Simulation summary

At the r2SCAN+D3(BJ) level, tetragonal Ba2GaO3Br [No. 129] shows a lowest zone-center optical phonon frequency (negative if imaginary) of 37.46 1/cm, an average ε∞ of 4.034, a polarization-averaged long-wavelength refractive index of 2.009 and an extraordinary minus ordinary refractive index of -0.058. According to EAM (force field), hcp elemental iron ((11-20)-plane biaxial strain: +1.5%, cell clamped out of plane) has a lowest zone-center optical phonon frequency (negative if imaginary) of 91.52 1/cm. According to PET-MAD-S 1.6 (machine-learned potential), Hf3TaC4 [P4/mmm] has a lowest zone-center optical phonon frequency (negative if imaginary) of 98.11 1/cm. According to PET-OMat-S (machine-learned potential), tetragonal NaBaAgSnS4 [No. 82] has a lowest zone-center optical phonon frequency (negative if imaginary) of 21.90 1/cm. According to PBEsol, orthorhombic Rh2Ni3 [No. 71] ((100)-plane biaxial strain: -1%) has a lowest zone-center optical phonon frequency (negative if imaginary) of 104.6 1/cm. According to LDA, tetragonal BaPtZn2Si [No. 107] has a lowest zone-center optical phonon frequency (negative if imaginary) of 77.27 1/cm. At the PET-OMat-S (machine-learned potential) level, orthorhombic Zr3Mg [No. 47] (lattice fixed to that of Zr3Zn) shows a lowest zone-center optical phonon frequency (negative if imaginary) of 113.1 1/cm. At the r²SCAN level, monoclinic Ag2Cu3Al2 [No. 12] shows a lowest zone-center optical phonon frequency (negative if imaginary) of 74.82 1/cm. At the PET-OMat-S (machine-learned potential) level, cubic SrCaSc4O8 [No. 216] ((110)-plane biaxial strain: +2.25%, cell clamped out of plane) shows a lowest zone-center optical phonon frequency (negative if imaginary) of 134.4 1/cm. At the PBEsol level, tetragonal HfIr4Al3 [No. 123] shows a lowest zone-center optical phonon frequency (negative if imaginary) of 87.88 1/cm, a ρab (phonon-limited, 300 K) of 14.07 μΩ cm, a phonon-induced electrical resistivity in the c direction at 300 K of 5.047 μΩ cm, an e-ph coupling constant of 0.277 and an average distance an electron travels between collisions at 300 K of 22.33 nm. According to PBEsol, monoclinic GaAlSSe2 [No. 9] has a lowest zone-center optical phonon frequency (negative if imaginary) of 62.09 1/cm, an average ε∞ of 6.643 and a polarization-averaged long-wavelength refractive index of 2.577. At the PET-MAD-S 1.6 (machine-learned potential) level, monoclinic Ba2CaNbO6 [No. 12] (under uniaxial strain of -4.5% in the [100] direction, other dimensions fixed) shows a lowest zone-center optical phonon frequency (negative if imaginary) of 55.10 1/cm. According to rVV10, trigonal Ti2ZrS4Se2 [No. 156] has a lowest zone-center optical phonon frequency (negative if imaginary) of 24.84 1/cm. According to PET-MAD-S 1.6 (machine-learned potential), trigonal LaAl2Si2 [No. 164] ((0001)-plane biaxial strain: +1%) has a lowest zone-center optical phonon frequency (negative if imaginary) of 122.2 1/cm. At the PBEsol level, hexagonal YTlSe2 [No. 194] shows a lowest zone-center optical phonon frequency (negative if imaginary) of 35.85 1/cm, an average ε∞ of 8.617, a polarization-averaged long-wavelength refractive index of 2.935 and an extraordinary minus ordinary refractive index of 0.161. According to WC, Ba2YTaO6 [C2/m] has a lowest zone-center optical phonon frequency (negative if imaginary) of 29.35 1/cm. At the r²SCAN level, orthorhombic Ba2F5 [No. 72] shows a lowest zone-center optical phonon frequency (negative if imaginary) of 73.10 1/cm. At the PBEsol level, monoclinic Sn5GeSi3C [No. 8] ((001)-plane biaxial strain: -3%) shows a lowest zone-center optical phonon frequency (negative if imaginary) of 45.29 1/cm. At the HSE06 level, orthorhombic Ca2ScSe3 [No. 71] shows a lowest zone-center optical phonon frequency (negative if imaginary) of 106.8 1/cm. At the PBEsol level, rhombohedral In3AlSe6 [No. 146] ((0001)-plane biaxial strain: -0.75%) shows a lowest zone-center optical phonon frequency (negative if imaginary) of 49.47 1/cm. According to HSE06, cubic indium antimonate [No. 216] has a lowest zone-center optical phonon frequency (negative if imaginary) of -105.6 1/cm. According to PBEsol, monoclinic NiPtPd8Bi2 [No. 12] (P = 3 GPa) has a lowest zone-center optical phonon frequency (negative if imaginary) of 74.30 1/cm. According to HISS, NbPd2Al [P4/mmm] (at 6 GPa) has a lowest zone-center optical phonon frequency (negative if imaginary) of 124.7 1/cm. At the PBEsol level, tetragonal MgZn3O4 [No. 115] ((001)-plane biaxial strain: +2%) shows a lowest zone-center optical phonon frequency (negative if imaginary) of 110.1 1/cm, a Tr(κL)/3 at 300 K of 29.34 W/m·K, a lattice contribution to the thermal conductivity normal to the c axis at 300 K of 32.27 W/m·K, a c-axis κ_lat at 300 K of 23.48 W/m·K and an average lattice thermal conductivity of the isotopically pure crystal at 300 K of 31.52 W/m·K. According to rVV10, 3R-tantalum disulphide (-2% [0001] uniaxial strain) has a lowest zone-center optical phonon frequency (negative if imaginary) of 217.0 1/cm. According to r²SCAN, monoclinic HgZn3S4 [No. 8] (P = 0.5 GPa) has a lowest zone-center optical phonon frequency (negative if imaginary) of 30.00 1/cm. According to PBEsol, orthorhombic Sc2Y3AlN6 [No. 65] has a lowest zone-center optical phonon frequency (negative if imaginary) of -272.8 1/cm. According to MACE-MPA-0 (machine-learned potential), ε1-tricopper germanide (-1.5% [001] uniaxial strain) has a lowest zone-center optical phonon frequency (negative if imaginary) of 83.15 1/cm. According to MACE-MPA-0 (machine-learned potential), cubic Ba3ZnO [No. 221] has a lowest zone-center optical phonon frequency (negative if imaginary) of 36.42 1/cm. At the HSE06 level, tetragonal Zr2RuZn [No. 123] shows a lowest zone-center optical phonon frequency (negative if imaginary) of 113.2 1/cm. At the PBEsol level, orthorhombic YCoAl2 [No. 63] shows a lowest zone-center optical phonon frequency (negative if imaginary) of 119.9 1/cm. According to MACE-MPA-0 (machine-learned potential), tetragonal BeMg3Te4 [No. 121] has a lowest zone-center optical phonon frequency (negative if imaginary) of 60.71 1/cm.